Computed values

Zn3FeCr8S16 (space group R3m), at 300 K by r2SCAN => frequency below which heat is carried (50%) 67 cm-1, frequency below which heat is carried (90%) 121 cm-1
Mo2BC (molybdenum borocarbide) (space group Cmcm) by r2SCAN => electron phonon coupling lambda 0.98, three lowest branches share of lambda 60 %, superconducting temperature 9.1 K, superconducting temperature anisotropic 14 K, superconducting temperature by McMillan's formula 9.9 K, superconducting temperature by Allen and Dynes formula 10 K; vs experimental value: superconducting temperature 5.4 K